Calculated properties

Crystal  Space group  System  Method  Remark  Result
TiTaWCo  F-43m  -  DFT (LDA)  -  average volume per atom 14 Å3/atom
Mg₇Ga  P-6m2, #187  same cell size and shape as Mg₇Sn  SCAN  doubtful  average DOS within approximately ±0.2 eV of the Fermi level 0.383 states/eV per atom